a single Cu adatom at an A step (with a square microfacet), with Mg in every second site of its edge, of Cu(111) was studied in transition-state theory on PBEsol with r2SCAN+rVV10's prefactor (remark: the same calculation in r2SCAN+rVV10 missed its lab check on barriers; the adatom is metastable, as it's lower once it enters or rearranges the surface; the added element's arrangement is assumed), where its Γ_edge per path for hops along the step foot at 25 °C equals 450000 s⁻¹, its Γ_edge per path for hops along the step foot at 100 °C equals 1.1e+07 s⁻¹, its Γ_edge per path for hops along the step foot at 250 °C equals 3.9e+08 s⁻¹ and its Γ_edge per path for hops along the step foot at 400 °C equals 2.9e+09 s⁻¹.

Within transition-state theory on PBEsol with r2SCAN+rVV10's prefactor, a single Ir adatom at a B-type step on Ir(111) with 50% W in the edge row, at every other site (remark: the same calculation in r2SCAN+rVV10 missed its lab check on barriers; the added element's arrangement is assumed) is found to have a Γ_edge per path for hops along the step foot at 25 °C of 6.4e-09 s⁻¹, a Γ_edge per path for hops along the step foot at 100 °C of 8.4e-05 s⁻¹, a Γ_edge per path for hops along the step foot at 250 °C of 4.2 s⁻¹ and a Γ_edge per path for hops along the step foot at 400 °C of 1700 s⁻¹.

Within transition-state theory on r2SCAN+rVV10 with RPBE's prefactor, an isolated Mo adatom at the A-type step (square microfacet) of Co(0001) (remark: this method missed its lab check on barriers; functionals disagree on its spin) is found to have a Γ_edge per path for hops along the step foot at 25 °C of 6.1e+06 s⁻¹, a Γ_edge per path for hops along the step foot at 100 °C of 8.9e+07 s⁻¹, a Γ_edge per path for hops along the step foot at 250 °C of 1.9e+09 s⁻¹ and a Γ_edge per path for hops along the step foot at 400 °C of 1e+10 s⁻¹.

Within transition-state theory on r2SCAN+rVV10, Cu adatom at a close-packed Mo(110) step (remark: this method missed its lab check on barriers; the slab's magnetism may be an artefact) is found to have a Γ_edge per path for hops along the step foot at 25 °C of 960000 s⁻¹, a Γ_edge per path for hops along the step foot at 100 °C of 1.9e+07 s⁻¹, a Γ_edge per path for hops along the step foot at 250 °C of 5.7e+08 s⁻¹ and a Γ_edge per path for hops along the step foot at 400 °C of 3.8e+09 s⁻¹.

Within transition-state theory on PBEsol, a single Rh adatom at an A-type step on Rh(111) with 50% Ti in the edge row, at every other site (remark: the same calculation in r2SCAN+rVV10 missed its lab check on barriers; the added element's arrangement is assumed) is found to have a Γ_edge per path for hops along the step foot at 25 °C of 0.015 s⁻¹, a Γ_edge per path for hops along the step foot at 100 °C of 12 s⁻¹, a Γ_edge per path for hops along the step foot at 250 °C of 24000 s⁻¹ and a Γ_edge per path for hops along the step foot at 400 °C of 1.6e+06 s⁻¹.

Within transition-state theory on PBEsol, a lone W adatom on stepped Pt(111) at the B step (triangular microfacet) (remark: the same calculation in r2SCAN+rVV10 missed its lab check on barriers; the adatom is metastable, as it's lower once it enters or rearranges the surface; the prefactor is assumed, and may be tenfold off) is found to have a Γ_edge per path for hops along the step foot at 25 °C of 16 s⁻¹, a Γ_edge per path for hops along the step foot at 100 °C of 3200 s⁻¹, a Γ_edge per path for hops along the step foot at 250 °C of 1.3e+06 s⁻¹ and a Γ_edge per path for hops along the step foot at 400 °C of 3.7e+07 s⁻¹.

Within transition-state theory on RPBE with r2SCAN+rVV10's prefactor, Ru adatom at a close-packed W(110) step (remark: the same calculation in r2SCAN+rVV10 missed its lab check on barriers) is found to have a Γ_edge per path for hops along the step foot at 25 °C of 31 s⁻¹, a Γ_edge per path for hops along the step foot at 100 °C of 5000 s⁻¹, a Γ_edge per path for hops along the step foot at 250 °C of 1.7e+06 s⁻¹ and a Γ_edge per path for hops along the step foot at 400 °C of 4.1e+07 s⁻¹.

Within transition-state theory on r2SCAN+rVV10 with PBEsol's prefactor, a single ruthenium adatom at a B step with a triangular microfacet on Ru(0001), with Co in every third edge site (remark: this method missed its lab check on barriers; the program warned about an electronic state; functionals disagree on its spin; the added element's arrangement is assumed) is found to have a Γ_edge per path for hops along the step foot at 25 °C of 59 s⁻¹, a Γ_edge per path for hops along the step foot at 100 °C of 7100 s⁻¹, a Γ_edge per path for hops along the step foot at 250 °C of 1.7e+06 s⁻¹ and a Γ_edge per path for hops along the step foot at 400 °C of 3.4e+07 s⁻¹.

a single Al adatom at an A-type step on Al(111) with 50% Ge in the edge row, at every other site was studied in transition-state theory on r2SCAN+rVV10 (remark: this method missed its lab check on barriers; the adatom is metastable, as it's lower once it enters or rearranges the surface; the added element's arrangement is assumed), where its Γ_edge per path for hops along the step foot at 25 °C equals 130000 s⁻¹, its Γ_edge per path for hops along the step foot at 100 °C equals 4.5e+06 s⁻¹, its Γ_edge per path for hops along the step foot at 250 °C equals 2.6e+08 s⁻¹ and its Γ_edge per path for hops along the step foot at 400 °C equals 2.4e+09 s⁻¹.